Calculated properties

At the DFT-HSE06 level, rhombohedral LaTlS₂ [R3̄m] (in the ErTlS₂ lattice) shows a theoretical band gap of 2.09 eV.

At the DFT-r2SCAN level, triclinic SrAg₂GeS₂Se₂ [P1] shows a volume per atom of 24.2 Å^3/atom.